MoCrB4 in R-3m, double counting: fixed, bands: r2scan, kelvin: 600 | r²SCAN+DMFT at 600 K with a fixed double counting | share of the density of states projected onto magnetic ions at the poorer gap edge in dynamical mean-field theory (0 if there is no gap or a wide band sets it): 0.00 %
Nb2Cu2B in P21/m | r2SCAN | volume: 12.9 Å3/atom
CaFeTe2 in R-3m | r2SCAN | maximum local magnetic moment: 3.47 Bohr magnetons | volume magnetization μ0M: 0.00 T | FM stabilisation energy against the most favourable competing order: -9.5 meV per magnetic atom
HfNbCu2 in R3m | r2SCAN | crystal density: 10.69 g/cm3 | formation energy with respect to competing phases: 61 meV atom⁻¹ | cohesive energy: 5.22 eV/atom | N(EF): 0.83 per eV per atom
Co2FeRuS5 in Pca21 | r²SCAN+rVV10 | maximum local magnetic moment: 3.05 Bohr magnetons | volume magnetization μ0M: 0.00 T | FM stabilisation energy against the most favourable competing order: -129 meV per magnetic atom
NaBiReTcO6 in R3 | r2SCAN | net spin moment: 0.00 μB/atom
Ti12MnAl3 in P-6m2 | r2SCAN | bulk elastic modulus: 114 GPa
CuTaF6 in R-3 | r²SCAN+U | formation energy: -2.96 eV/atom
Al4As2Se3 in Fdd2 | r²SCAN+rVV10 | formation energy: -0.82 eV/atom
TiW2Fe in Fm-3m | r2SCAN | net spin moment: 0.31 μB/atom
Cu2Sn3SiN4 in P-1 | r²SCAN+rVV10 | net spin moment: 0.00 μB/atom
CuNi2O3 in C2/m | r²SCAN+U | net spin moment: 0.00 μB/atom